{"formula": "Ho2SbO2", "sg": "#139", "xc": "DFT-HSE06", "net magnetic moment μ [Bohr magnetons per atom]": 1.56}